First-principles data

crystal & symmetry & case & theory & result \\
\hline
ordered Ta$_{0.75}$Nb$_{0.25}$S$_{2}$ & P$\bar{3}$m1 & atomically thin sheet, 2-layer-thick film & optB88-vdW & computed electronic band gap 0.00 eV \\
ordered Zr$_{0.5}$Ti$_{0.5}$Si$_{2}$ & Amm2 & - & DFT (r2SCAN) & mean density of states in a window of roughly ±0.2 eV centred on E$_{F}$ 0.206 states/eV per atom \\